Computed values

triclinic WZr$_5$ (P$\bar{1}$) / HSE06 / mean atomic volume: 22.0 Å³/atom
orthorhombic Ag$_2$Au$_9$Cu (Cmmm) / PBEsol / average nearest-neighbor distance around Ag (CN = 12): 2.836 Å
orthorhombic ordered In$_{0.5}$Ga$_{0.5}$Se (Imm2) / SevenNet-l3i5+D3(BJ) (machine-learned potential) / mean atomic volume: 27.1 Å³/atom
monoclinic Ca$_3$Pt$_4$Si$_2$ (C2/m), neutral point defect V$_\text{Pt}$ (3-fold site), 27-atom cell / HSE06 / density of electronic states g(E) within roughly 0.4 eV on either side of the Fermi level: 0.385 states/eV per atom
rhombohedral C$_2$Hf$_3$N$_3$Ti$_2$ (R$\bar{3}$m) / r2SCAN+SOC / density of electronic states g(E) within roughly 0.4 eV on either side of the Fermi level: 0.291 states/eV per atom
triclinic CrNbPt$_{14}$ (P$\bar{1}$) / MACE-MPA-0 (machine-learned potential) / formation enthalpy: -0.25 eV/atom
rhombohedral In$_2$S$_3$ (R$\bar{3}$c), point defect Cr$_\text{In}$, 1 in 12 / N12 / substitution energy: 0.11 eV
monoclinic Sc$_4$SeTe$_4$(110) slab (C2/m), 3.8 Å film / r2SCAN / density of electronic states g(E) within roughly 0.2 eV on either side of the Fermi level: 0.549 states/eV per atom
cubic Hf$_6$NZr$_2$ (Fm$\bar{3}$m) / HSE06 / density of electronic states g(E) within roughly 0.4 eV on either side of the Fermi level: 0.781 states/eV per atom
rhombohedral CuF$_6$Sb (R$\bar{3}$) / r2SCAN / density of electronic states g(E) within roughly 0.4 eV on either side of the Fermi level: 0.411 states/eV per atom / maximum spin magnetic moment on a single atom: 0.091 μB
orthorhombic Ge$_2$SnZr$_5$ (Fmmm), point defect Al$_\text{Sn}$, 1 in 4 / r2SCAN / substitution energy: 0.83 eV
tetragonal ordered W$_{1.5}$Mo$_{0.5}$Cr(101) slab (P4/mmm), 11.6 Å film / BLYP (remark: doubtful: it includes the strain energy of another functional's geometry) / surface energy per unit area: 2.60 J m⁻²
BrH$_2$Lu, free-standing 2D crystal / r2SCAN / lattice parameter a: 3.648 Å / thickness between the outermost atoms: 6.927 Å
hexagonal Ge$_6$MgNi$_6$(10$\bar{1}$1) slab (P6/mmm), 11.4 Å film / HISS / work function φ: 3.98 eV
tetragonal BaGeIr (P4/nmm) / MACE-MPA-0 (machine-learned potential) / G$_{VRH}$: 16.52 GPa / Hill Young's modulus E$_H$: 41.05 GPa / elastic constant C$_{11}$: 87.02 GPa / elastic constant C$_{12}$: 17.21 GPa / elastic constant C$_{13}$: 10.09 GPa / elastic constant C$_{33}$: 27.62 GPa
Ta11Ru (Immm) / PBEsol / density of electronic states g(E) within roughly 0.4 eV on either side of the Fermi level: 1.043 states/eV per atom / G$_{VRH}$: 72.04 GPa / Hill Young's modulus E$_H$: 194.6 GPa / Poisson's ratio (Voigt–Reuss–Hill average): 0.351 / longitudinal sound velocity v$_l$ (polycrystalline): 4.319 km/s / polycrystalline transverse sound velocity: 2.071 km/s